Task: estimate the LAK result for LaIr2Si2 in No. 139 (r²SCAN geometry).
Answer: product ρλ of resistivity and mean free path (constant mean free path, along a) 27.3 ×10⁻¹⁶ Ω m², product ρλ of resistivity and mean free path (constant mean free path, along c) 11.8 ×10⁻¹⁶ Ω m² and product ρλ of resistivity and mean free path (constant mean free path, from the conductivity's mean over directions) 19.0 ×10⁻¹⁶ Ω m²

Task: estimate the LAK result for fluorite-type yttrium dihydride (r²SCAN geometry).
Answer: product ρλ of resistivity and mean free path (constant mean free path) 15.1 ×10⁻¹⁶ Ω m²

Task: estimate the r2SCAN + SOC result for Mg4Rh7P6 in No. 229 (r²SCAN geometry).
Answer: product ρλ of resistivity and mean free path (constant mean free path) 30.8 ×10⁻¹⁶ Ω m²

Task: estimate the HSE06 hybrid DFT result for SrPd2Bi2 in No. 129 (r²SCAN geometry) (remark: without dispersion, so weakly bound layers or chains may lie too far apart).
Answer: product ρλ of resistivity and mean free path (constant mean free path, along a) 15.0 ×10⁻¹⁶ Ω m², product ρλ of resistivity and mean free path (constant mean free path, along c) 54.7 ×10⁻¹⁶ Ω m² and product ρλ of resistivity and mean free path (constant mean free path, from the conductivity's mean over directions) 19.8 ×10⁻¹⁶ Ω m²

Task: estimate the HSE06 hybrid DFT result for YPb2 in No. 63 (crystal structure from r2SCAN, cell edges c, a, b in order of increasing length).
Answer: product ρλ of resistivity and mean free path (constant mean free path, along a) 17.3 ×10⁻¹⁶ Ω m², product ρλ of resistivity and mean free path (constant mean free path, along b) 19.3 ×10⁻¹⁶ Ω m², product ρλ of resistivity and mean free path (constant mean free path, along c) 11.4 ×10⁻¹⁶ Ω m² and product ρλ of resistivity and mean free path (constant mean free path, from the conductivity's mean over directions) 15.2 ×10⁻¹⁶ Ω m²

Q: What does HSE06 hybrid DFT give for LaPt2B in No. 180 (r²SCAN geometry)?
A: The product ρλ of resistivity and mean free path (constant mean free path, along a) is 36.9 ×10⁻¹⁶ Ω m², the product ρλ of resistivity and mean free path (constant mean free path, along c) is 25.5 ×10⁻¹⁶ Ω m² and the product ρλ of resistivity and mean free path (constant mean free path, from the conductivity's mean over directions) is 32.1 ×10⁻¹⁶ Ω m².

Q: What does r2SCAN meta-GGA give for β-LiPb (r²SCAN geometry) (remark: the lattice has imaginary phonons at 295 K in one or more functionals)?
A: The product ρλ of resistivity and mean free path (constant mean free path) is 8.36 ×10⁻¹⁶ Ω m².

Q: What does r2SCAN meta-GGA give for YCo2B2 in No. 139 (remark: not checked against measurements)?
A: The product ρλ of resistivity and mean free path (constant mean free path, along a) is 18.2 ×10⁻¹⁶ Ω m², the product ρλ of resistivity and mean free path (constant mean free path, along c) is 10.1 ×10⁻¹⁶ Ω m² and the product ρλ of resistivity and mean free path (constant mean free path, averaged over directions) is 14.4 ×10⁻¹⁶ Ω m².

Task: estimate the r2SCAN + SOC result for Lu5NiPb3 in No. 193 (r²SCAN geometry).
Answer: product ρλ of resistivity and mean free path (constant mean free path, along a) 36.5 ×10⁻¹⁶ Ω m², product ρλ of resistivity and mean free path (constant mean free path, along c) 17.4 ×10⁻¹⁶ Ω m² and product ρλ of resistivity and mean free path (constant mean free path, from the conductivity's mean over directions) 26.7 ×10⁻¹⁶ Ω m²

Task: estimate the r2SCAN + SOC result for HfRuSi in No. 189 (r²SCAN geometry).
Answer: product ρλ of resistivity and mean free path (constant mean free path, along a) 45.7 ×10⁻¹⁶ Ω m², product ρλ of resistivity and mean free path (constant mean free path, along c) 6.65 ×10⁻¹⁶ Ω m² and product ρλ of resistivity and mean free path (constant mean free path, from the conductivity's mean over directions) 15.5 ×10⁻¹⁶ Ω m²

Task: estimate the LAK result for IrSn2 in No. 225 (r²SCAN geometry).
Answer: product ρλ of resistivity and mean free path (constant mean free path) 12.6 ×10⁻¹⁶ Ω m²

Q: What does LAK give for Heusler ScPd2In (r²SCAN geometry) (remark: the lattice has imaginary phonons at 295 K in one or more functionals)?
A: The product ρλ of resistivity and mean free path (constant mean free path) is 9.95 ×10⁻¹⁶ Ω m².